A surface Cu atom (bonded to 9 Cu, and to As of the adsorbate; 0.1 Å above the adsorbate-free surface's top heavy atom) beside intact adsorbed AsH2(tBu) on adsorbate-free Cu(111) (coverage 1.14 × 10¹⁴ cm⁻²) was studied in r2SCAN on r2SCAN+rVV10 geometries, where its ground-state Bader charge of Cu equals 0.00 e and its QTAIM charge of Cu in the presence of the core hole, including the hole's charge equals 0.51 e.